Simulation summary

Crystal; System; Theory; Remark; O K-edge absorption onset at a cross section of 0.25 Mb [eV]; O K-edge XAS centroid (528–548 eV) [eV]; Oxygen K-edge absorption peak energy (1st of 3 peaks) [eV]; hν at the 2nd of 3 O K-edge absorption maxima [eV]; Position of the 3rd of 3 oxygen K-edge X-ray absorption peaks [eV]
reduced-density amorphous InGaZnO4 (ρ = 5.24 g cm⁻³); O atom (neighbours Ga at 1.82 Å (which has 4 O), In at 2.15 Å (6 O), In at 2.18 Å (5 O)), defect-free, quenched sample 4, 1 eV broadening, energy scale calibrated to ZnO's measured peak; r2SCAN with half a core hole; "such values missed their lab check; a learned potential made the glass"; 531.88; 538.85; 534.0; 536.8; 544.4